Computed values

r²SCAN run on HfZrAsP [P-3m1], (11-20) surface, 7.4 Å film finished: specific surface energy = 1.74 J m⁻²
PBEsol run on PbTe2 [I4/mcm], (100) surface, 3.4 Å film finished: specific surface energy = 0.41 J m⁻²
PET-OMat-S (machine-learned potential) run on LaScNiS3 [P21/m], (010) surface, 3.7 Å film finished: specific surface energy = 0.68 J m⁻²
rev-vdW-DF2 run on Ir2Pt [P-3m1], (0001) surface, 13.4 Å film (remark: doubtful: it includes the strain energy of another functional's geometry) finished: specific surface energy = 2.95 J m⁻²
r2SCAN+SOC run on (101̄0) Mg₆RhAg₂ surface [No. 164], 8.0 Å film finished: specific surface energy = 0.98 J m⁻²
rev-vdW-DF2 run on (010) SnGe₄Te₅ surface [No. 8], 8.4 Å film (remark: doubtful: it includes the strain energy of another functional's geometry) finished: specific surface energy = 0.36 J m⁻²
r²SCAN run on (100) Zr₄NiS₈ surface [No. 12], 8.4 Å film finished: specific surface energy = 1.40 J m⁻²
HSE06 run on (101̄0) Zr₃Rh₂AuAl₃ surface [No. 189], 12.5 Å film (remark: doubtful: it includes the strain energy of another functional's geometry) finished: specific surface energy = 2.17 J m⁻²
r²SCAN run on CaRhP [I41md], (100) surface, 8.2 Å film finished: specific surface energy = 1.21 J m⁻²
HSE06 run on (110) ScMnRh₂ surface [No. 225], 4.4 Å film (remark: doubtful: it includes the strain energy of another functional's geometry) finished: specific surface energy = 1.86 J m⁻²
PET-OMAD-S (machine-learned potential) run on (100) Rh₄Zn₃Sb surface [No. 139], 4.3 Å film finished: specific surface energy = 1.54 J m⁻²
PBEsol run on (010) ThZrTiO₆ surface [No. 8], 3.9 Å film finished: specific surface energy = 0.85 J m⁻²